## Ru(202̄1) GB with C_i at site 1
r2SCAN (CP2K, on a learned potential's structure, transmission mesh ang: 130) results
grain boundary specific resistivity: 0.547 fΩ m²

## a Σ11(113) grain boundary in Cu with C in hole 2
r2SCAN (CP2K, on a learned potential's structure, mesh ang: 27.5, transmission mesh ang: 130) results
grain boundary specific resistivity: 0.795 fΩ m²

## Σ5 CSL boundary in Cu with a (310) boundary plane
LDA (SIESTA, unrelaxed, basis: double-ζ polarised, mesh ang: 24, transmission mesh ang: 130) results
grain boundary specific resistivity: 0.149 fΩ m²

## Cu Σ7(123) GB with O substituted at the loose site and a vacancy at the tight site
r2SCAN (our DFT code, on a learned potential's structure) results
grain boundary specific resistivity: 0.738 fΩ m²

## a Σ3(111) grain boundary in Mo
LDA (SIESTA, on a learned potential's structure, basis: double-ζ polarised, mesh ang: 28, reach ang: 10, transmission mesh ang: 130) results
grain boundary specific resistivity: 0.726 fΩ m²

## Cu Σ5(310) GB with S substituted at its small-volume site and a vacancy at its large-volume site
r2SCAN (our DFT code, on a learned potential's structure) results
grain boundary specific resistivity: 1.118 fΩ m²

## Ru (101̄3) grain boundary (structure 2)
LDA (CP2K, unrelaxed, basis: double-ζ polarised, grid ry: 600, mesh ang: 28, reach ang: 12, transmission mesh ang: 130) results
grain boundary specific resistivity: 0.512 fΩ m²